First-principles data

C on O's site next to F on O's site in bixbyite In2O3 (space group Ia-3) (charge +1) was studied in r2SCAN (remark: such values missed their lab check), where its oxygen 1s initial-state chemical shift in binding energy, referenced to the perfect lattice and averaged over the 2 atoms in the lower-valued of 2 distinct sets lying 2.5 Å from the centre of the defect equals 0.15 eV, its initial-state ΔE$_{B}$(O 1s) w.r.t. perfect crystal (one atom at r = 2.5 Å from defect center, higher-valued of 2 site types at this r) equals 0.97 eV, its initial-state O 1s core-level binding energy shift relative to the pristine crystal for an atom 3.2 Å from the defect center equals 0.48 eV, its initial-state O 1s core-level binding energy shift relative to the pristine crystal for an atom 3.5 Å from the defect center equals 0.25 eV, its initial-state O 1s core-level binding energy shift relative to the pristine crystal for an atom 3.9 Å from the defect center equals 0.12 eV and its initial-state O 1s core-level binding energy shift relative to the pristine crystal for an atom 4.2 Å from the defect center equals 0.27 eV. Within r²SCAN + Boltzmann transport with electron-phonon scattering, Heusler LiPd2Ge (space group Fm-3m) (remark: this method missed its lab check; the lattice has imaginary phonons at 295 K in one or more functionals) is found to have a phonon-limited electrical resistivity at 295 K of 14.8 μΩ cm and an electron mean free path at 295 K, ρλ/ρ$_{ph}$ of 5.32 nm. An O atom (bonded to 2 In and 1 Ga; 3.43 Å from the defect) at an O vacancy holding one H (charge -1; as H on metal; the missing O was bonded to 2 Ga and 1 Zn; nearest metals In at 2.0 Å, In at 2.1 Å, In at 2.4 Å, Ga at 2.8 Å and Ga at 3.5 Å) in amorphous InGaZnO4 was studied in r2SCAN (remark: such values missed their lab check; a learned potential made the glass; it may ionize in a larger cell; metals trap two of the electrons, and in HSE06 such forms are almost never as stable as charge +1), where its C_Q(¹⁷O) equals 5.44 MHz and its quadrupolar asymmetry parameter η$_{Q}$ equals 0.43. Within r²SCAN+rVV10, one Ru atom on suspended single-layer h-BN with a double vacancy (at the transition state for passing through) (remark: the saddle is unconfirmed) is found to have a vertical distance from the sheet midplane of 0.31 Å, a Bader charge of Ru of 0.66 e, a site-projected moment of Ru (Hirshfeld scheme) of 1.54 Bohr magnetons, a net spin moment of 2 Bohr magnetons, a shortest Ru–N distance d$_{min}$ of 1.91 Å and a shortest Ru–B distance d$_{min}$ of 1.93 Å. The band of the bend of SiH bonded to Ge and two Si (2 modes per cell) at the reacting site after the step SiH4(g) → SiH3* + H* (at the two atoms of one dimer (bare Si and bare Si)) on clean Si0.75Ge0.25(001)-2×1 (2.4 nm² cell) was studied in r²SCAN+rVV10 (remark: the product may have lower forms), where its harmonic vibrational frequency (intensity-weighted average) equals 616 cm^-1 and its harmonic frequency with H replaced by D equals 468 cm^-1. An O atom (bonded to 2 In and 2 Zn; 3.63 Å from the defect) at an O vacancy (charge 0; the missing O was bonded to 1 In and 3 Zn; nearest metals Zn at 1.4 Å, Zn at 1.8 Å, Zn at 1.9 Å, In at 2.3 Å and Zn at 3.0 Å) in indium zinc oxide (amorphous, 1 In per 1 Zn) was studied in r2SCAN (remark: not checked against measurements; a learned potential made the glass; with the core hole its sign may differ), where its O 1s binding energy shift in the initial-state approximation, relative to the O mean in the pristine film equals -0.40 eV and its initial-state chemical shift of the O 1s XPS binding energy from the same atom's defect-free value equals 0.03 eV. Si-H bond cleavage in Si(OSiH$_{3}$)$_{2}$(SiH$_{3}$)-H (cluster model of Si native oxide) by aqueous HF$_{2}$⁻ (3 further explicit waters, etchant at 1 mol/L, associative path) was studied in PBE0-D3(BJ)/SMD//B3LYP-D4 (remark: this method missed its lab check), where its ΔG$_{RC}$ relative to isolated reactants (T = 25 °C) equals 38.5 kJ mol⁻¹, its activation free energy ΔG‡ from the isolated reactants to TS1 at 25 °C (H transfer with formation of the Si-O bond) equals 81.4 kJ mol⁻¹, its relative free energy ΔG of the adduct IM1 at 25 °C (separated reactants taken as zero) equals 76.3 kJ mol⁻¹, its Gibbs energy of the second transition state relative to the separated reactants (Si-F forms, Si-O breaks and H transfer, 25 °C) equals 107.0 kJ/mol, its ΔG of the second intermediate vs. separated reactants (adduct, 25 °C) equals 39.2 kJ mol⁻¹ and its Gibbs energy of the third transition state relative to the separated reactants (Si-H breaks and H transfer, 25 °C) equals 60.8 kJ/mol. Within transition-state theory on PBE0-D3(BJ), the gas-phase reaction Li(dmap) + H2O → Li(OH) + Hdmap (dmap: 1-dimethylamino-2-propoxo) (remark: not checked against measurements; the saddle lies below the separated products; the reactants first form a complex; the barrier from the reactants' complex may be much higher) is found to have a log10(k′/s⁻¹), with k′ the pseudo-first-order rate constant at 100 Pa co-reactant and 200 °C of 2.3, a log10(k′/s⁻¹), with k′ the pseudo-first-order rate constant at 100 Pa co-reactant and 300 °C of 3.2 and a log10(k′/s⁻¹), with k′ the pseudo-first-order rate constant at 100 Pa co-reactant and 400 °C of 3.8. GaAs (F-43m) with Si replacing 1.56% of the As atoms (3.4×10²⁰ cm⁻³) (periodic array of neutral dopants, at the undoped r2SCAN lattice) was studied in r2SCAN (remark: the same calculation in HSE06 missed its lab check), where its rigid-band optical mass change on switching on spin-orbit coupling (undoped host at the same hole concentration) equals 23 %. Within transition-state theory on ωB97M-V//PBE0-D3(BJ) with Lindemann falloff, the gas-phase reaction CH3N(CH3)CH2CH2NCH2 → HN(CH3)2 + CH2CHNCH2 (remark: this method missed its lab check on main-group rates) is found to have a log10 of the rate constant in s⁻¹ at 300 °C in 100 Pa of N$_{2}$ of -7.8. Within B3LYP-D4/C-PCM, aqueous SiH2-SiH2 in the ring SiH2(SiH2)4 (before any attack on the bond shown by the dash) is found to have a length of the Si–Si bond to the leaving group of 2.362 Å. Sc-doped polar orthorhombic Hf$_{0.5}$Zr$_{0.5}$O$_{2}$ (Pca2₁) with Sc on 6.25% of cation sites and charge-compensating vacancies on 1.56% of O sites ((111) film at -2% biaxial strain, one quasi-random Hf15Zr15Sc2O63 cell) was studied in r2SCAN (remark: not checked against measurements), where its lattice constant a equals 5.205 Å, its b lattice parameter equals 5.013 Å and its c-axis length equals 5.066 Å. Within LAK + defect scattering theory, magnesium at the titanium position in Al$_{3}$Ti (titanium trialuminide) (space group #139) (D022 structure) (remark: not checked against measurements) is found to have an orientationally averaged specific residual resistivity (dilute limit) of 36.3 μΩ cm per at.%. Within r²SCAN+rVV10, a surface O atom (bonded to H and Al, and to Si of the adsorbate; donating 2 H bonds to O; 0.3 Å above the adsorbate-free surface's top heavy atom) beside intact adsorbed SiH2I2 on α-Al$_{2}$O$_{3}$ (0001) (hydroxylated, bridging OH: 15.3 nm⁻²) (coverage 0.73 per nm²) is found to have an O–H bond length of 1.00 Å, an O–Al bond length of 1.96 Å, an O–Si bond length to the adsorbate of 1.76 Å and a r(H···O) of the shortest donated H-bond of 1.93 Å. the reaction Co(CH3C(CH2)CH3)(tmeda)Cl* → Co(tmeda)Cl* + CH3C(CH2)CH3* on Al/Co-terminated CoAl(110) (tmeda: tetramethylethylenediamine) was studied in RPBE//rev-vdW-DF2 (remark: a bond is so stretched that an adsorbate may be little more than its pieces; the barrier may be far too high, as the path may not begin at the reactant's lowest pose; no saddle, as the path falls straight to the products; further bonds break past the saddle), where its energy barrier of the proposed pathway from the adsorbed reactant equals 0.03 eV. A vacancy on the oxygen sublattice paired with tin at the silicon position in alpha-quartz silicon dioxide (charge -1, spin 1/2, about C1 symmetry, nucleus: O with 1 Si at 1.58 Å and 1 Sn at 2.02 Å, 2.02 Å from the atom with the most spin) was studied in HSE06, where its atomic p spin population ρ$_{p}$ (PAW sphere) equals 0.017 electrons. Within HSE06, P42/nmc tetragonal ZrO$_{2}$ containing 3.12% calcium and 6.25% tantalum on the metal sites (stress-free, one quasi-random Zr29Ta2CaO64 cell) (remark: the same calculation in r2SCAN+rVV10 missed its lab check) is found to have a mean static dielectric constant at fixed strain of 46.1, a smallest principal component of the clamped static dielectric tensor of 19.9, a second-largest principal static permittivity at constant strain of 57.3 and a greatest principal value of the static relative permittivity tensor at zero strain change of 61.1. Within PBE0-D3(BJ)//ωB97X-D3(BJ), the reactant complex (RC) for TiBr$_{4}$ + HN(CH$_{3}$)$_{2}$ → Ti(N(CH$_{3}$)$_{2}$)Br$_{3}$ + HBr (protolysis, gas phase) (singlet) (remark: not checked against measurements) is found to have an enthalpy minus the summed enthalpies of the isolated reactants, all at 298 K of -76.3 kJ mol⁻¹. Within optB88-vdW//rev-vdW-DF2, the elementary step CHCHC* → CCHC* + H* on I-covered Rh(111) with 4.0 preadsorbed I atoms per nm² (1.01 nm² cell) (remark: not checked against measurements) is found to have a ΔE$_{rxn}$ (species adsorbed separately) of 0.44 eV. Within B2GP-PLYP-D3(BJ)//ωB97X-D3(BJ), the gas-phase dissociative ionization e⁻ + SiH2(OEt)2 → SiH2(OEt)⁺ + OEt + 2 e⁻ (remark: not checked against measurements; a structure keeps a stray imaginary mode) is found to have a thermodynamic energy threshold E$_{thr}$ at 0 K of 11.82 eV. Within PBE0-D3(BJ)//ωB97X-D3(BJ), the gas-phase dissociative electron attachment e⁻ + TaMeCl2 → TaCl2 + CH3⁻ (remark: not checked against measurements; a ground state's spin is unsure) is found to have a thermodynamic energy threshold E$_{thr}$ at 0 K of 3.08 eV. Ni migration by the interstitial mechanism in Ta4N3 (space group I4/mmm) (an ordered alloy) was studied in optB86b-vdW on r²SCAN geometries (remark: not checked against measurements; a lower path may be missing), where its in-plane migration barrier, (001) plane equals 4.17 eV, its upper bound on the barrier to 3D long-range migration, E$_{m}$ equals 4.39 eV and its dissolution energy of Ni at the rate-limiting saddle point (reference: bulk nickel) equals 6.34 eV. Within r²SCAN+rVV10, an unsupported (111) nanosheet comprising 8 cationic layers of orthorhombic Pca21-Hf$_{0.5}$Zr$_{0.5}$O$_{2}$ (polar axis c, Hf and Zr in alternate planes, bare) (remark: not checked against measurements; the k-mesh can miss a band edge) is found to have an ionization potential E$_{vac}$ − E$_{VBM}$ at the positively polarized surface of 4.10 eV, an IP (P⁻ surface) of 7.21 eV, a P+ surface electron affinity of 2.50 eV, a depth of the conduction band minimum below the vacuum level of the negative polar face of 5.61 eV and a theoretical bandgap (counting any surface states) of 1.60 eV. Within rev-vdW-DF2//r²SCAN+rVV10, the reaction NH2* + CF3C2H4SH → C3H4F3S* + NH3 on a-Si$_{3}$N$_{4}$ surface bearing 4.3 NH$_{2}$ groups and 4.3 NH groups per nm² (1.16 nm² cell) (remark: r2SCAN+rVV10 missed its lab check on barriers; its edge-sharing tetrahedra may be unusually reactive; one patch of a glass that a learned potential made; the slab has a lower form) is found to have an activation energy from the adsorbed state of 0.86 eV and a saddle-point energy relative to the isolated reactants of 0.14 eV.